Within RPBE on r2SCAN geometries, Pb on Nb's site at the coherent twin boundary on (112) in Nb [Im-3m] (after sliding sideways from the ideal structure) (remark: not checked against measurements; the reference site may not be converged) is found to have a segregation energy (on the site nearest the fault plane, negative if bound) of -0.034 eV.